At the r2SCAN+D3(BJ) level, Hg1 Se2 Zn1 (P3m1) shows a theoretical ε(lowest unoccupied) − ε(highest occupied) of 0.024 eV.
At the LDA level, Pb2 S3 Se1 Sn2 (Pm) shows a theoretical ε(lowest unoccupied) − ε(highest occupied) of 0.023 eV.
At the HSE level, O substituting for N (site 7 of 7) in Y3Sc4N7 (I4mm) (14.3% O) shows a theoretical ε(lowest unoccupied) − ε(highest occupied) of 0.000 eV.
At the r2SCANh level, a neutral N vacancy (site 6 of 8) in Ge3 N8 Si3 (P3) (simulation box of 28 atoms) shows a theoretical ε(lowest unoccupied) − ε(highest occupied) of 0.000 eV.
According to HSE, neutral H at an interstitial site in Ru1 Sn1 (Pm-3m) (simulation box of 32 atoms) (remark: doubtful: the moment doesn't fit the electron count, so bands are partly filled on this k-mesh) has a theoretical ε(lowest unoccupied) − ε(highest occupied) of 0.000 eV, a total magnetic moment per cell of 0.500 μ_B and a maximum atom-resolved spin moment of 0.242 μ_B.
According to HISS, As4 Ni3 Pd1 Ti1 Zr2 (Pm) has a theoretical ε(lowest unoccupied) − ε(highest occupied) of 0.000 eV.
According to DD-RSH-CAM, Li2 Na2 Np1 O5 (Cm) has a theoretical ε(lowest unoccupied) − ε(highest occupied) of 5.869 eV and a maximum atom-resolved spin moment of 1.490 μ_B.
According to r²SCAN, neutral As on the Ga site (site 1 of 2) in As2 Ga1 In1 (I-42m) (simulation box of 32 atoms) has a theoretical ε(lowest unoccupied) − ε(highest occupied) of 0.000 eV.